Simulation summary

formula; case; functional; remark; 0/-1 CTL referenced to the 4H-SiC VBM [eV]
N on C's site near the interface of nitrided SiO2 on the polar faces of 4H-SiC; 1.4 Å into 4H-SiC from interface 1, Si face (0001) of 4H-SiC against nitrided SiO2; HISS; "one site in one model; a metastable level in HSE06; the same calculation in HSE06 missed its lab check"; 3.35